First-principles data

| compound | symmetry | case | method | remark | result |
|---|---|---|---|---|---|
| near-interfacial oxygen vacancy in the Al<sub>2</sub>O<sub>3</sub>/Al<sub>0.25</sub>Ga<sub>0.75</sub>N(0001) system | - | Al<sub>2</sub>O<sub>3</sub>/Al<sub>0.25</sub>Ga<sub>0.75</sub>N interface #2 (N-polar, (000-1)), 3.9 Å on the amorphous Al<sub>2</sub>O<sub>3</sub> side, bonded to 4 Al | HSE06 | one site in one model; a metastable level; the glass itself may hold the carrier; this method missed its lab check; includes rebonding | vertical trap level above E<sub>V</sub> of Al<sub>0.25</sub>Ga<sub>0.75</sub>N, charge state 0 → +1 1.69 eV; E<sub>rel</sub> (q: 0 → +1, after the vertical transition) 1.63 eV; mass-weighted structural difference between the equilibrium geometries in charge states +1 and 0 4.1 amu^½ Å |
| InGaZnO<sub>4</sub> (amorphous, bare surface) | - | reaction H2 → H* + H* (dissociative adsorption), 1.16 nm² supercell | r²SCAN+rVV10 | not checked against measurements; a product with both H on O may be much lower; one patch of a glass that a learned potential made | reaction energy relative to the separated reactants -0.61 eV |
| (0001) face of bare cobalt | - | ordered monolayer of the alcohol C4H10O (R-OH → RO* + ½ H2, R = butyl) | optB88-vdW on rev-vdW-DF2 geometries | this kind of calculation missed its lab check | packing density with the lowest energy per molecule among 3.81, 4.76 and 5.44 3.81 molecules/nm² |
| TaP | I4<sub>1</sub>md | isolated [110] wire in vacuum, 0.41 nm in diameter,, modeled as a periodic Ta<sub>2</sub>P<sub>2</sub> cell of 4 atoms | RPBE on rescaled r²SCAN geometries | this method missed its lab check on elements' work functions | Φ 4.45 eV |
| clean TiN (100) facet | - | inhibitor layer of acetic acid (bound by AcOH → C2H3O2* + ½ H2), 1.78 nm² supercell | r²SCAN+rVV10 | this method missed its lab check on layers' densities and losses | saturation coverage, until sites run out or further molecules gain over 1.5 eV less than the first 5.6 molecules per nm² |
| aqueous-phase Si–O bond scission in the SiO<sub>2</sub> cluster model Si(OSiH<sub>3</sub>)F<sub>2</sub>-OSiH<sub>3</sub> by HO<sub>2</sub>⁻ without O–O cleavage in the anion | - | associative attack at 1 molar etchant, with 3 more water molecules included explicitly | ωB97M-V/C-PCM//B3LYP-D4 | this method missed its lab check; no saddle was found, so a constrained structure stands in for it | G<sub>rel</sub> of the 1st TS (forming Si–O bond, 25 °C, zero at separated reactants) 29.5 kJ/mol |
| w-Al<sub>0.75</sub>Sc<sub>0.25</sub>N:B with B at 8.33% of cation sites | - | (0001) layer, -2% biaxial strain, one quasi-random Al<sub>32</sub>Sc<sub>12</sub>B<sub>4</sub>N<sub>48</sub> structure, lowest polarization-inversion path found with no constraint on the path, 48 formula units | r2SCAN | not checked against measurements | barrier height for polarization switching 56.3 meV per formula unit |
| trimethylaluminum (TMA) adsorbed on clean Cu(100) | - | intact molecule, surface coverage 0.99 nm^-2 | r²SCAN+rVV10 | this method missed its lab check; counts from the monomer, though the vapour can be largely dimers | E<sub>ads</sub> (negative for stable adsorption) -1.40 eV |
| a-Ga<sub>2</sub>O<sub>3</sub> | - | Ga atom (neighbours O at 1.85, 1.86 and 1.88 Å; H at 1.59 Å; nearest metal Ga at 3.03 Å; 1.59 Å from the defect) at an O vacancy holding one H (charge -1; as H on metal; the missing O was bonded to 3 Ga; nearest metals Ga at 1.3 Å, Ga at 1.8 Å, Ga at 2.5 Å, Ga at 3.0 Å and Ga at 3.1 Å) | r²SCAN ΔSCF | not checked against measurements; a learned potential made the glass; metals trap two of the electrons, and in HSE06 such forms are almost never as stable as charge +1; without the cell's charged background, about 0.2 eV higher per unit of positive charge | Ga 2p chemical shift in binding energy, referenced to the average of all Ga sites in the defect-free film 0.19 eV |
| amorphous indium gallium zinc oxide with an atomic ratio of In:Ga:Zn = 1:3:6 | - | O atom (bonded to 2 Ga and 1 Zn at 1.86 to 1.98 Å), defect-free, melt-quenched sample 4 | r²SCAN with semicore states | such values missed their lab check; a learned potential made the glass | ¹⁷O QCC (C_Q) 5.01 MHz |
| two-atom system of uncharged Mn and Pt in free space | - | classical trajectories on the repulsive branch of the lowest potential curve found, at the stated c.m. energy | scalar-relativistic MP2 | not checked against measurements; less sure, as one determinant describes the pair poorly; far from CCSD(T), as second order isn't enough | diffusion cross section at 100 eV 4.14 Å² |
| gas-phase reaction Sn(CH2Ph)Cl3 → SnCl3 + CH2Ph | - | - | CCSD(T)//PBE0-D3(BJ) | - | bond dissociation energy at 298 K (as an enthalpy) 241.5 kJ/mol |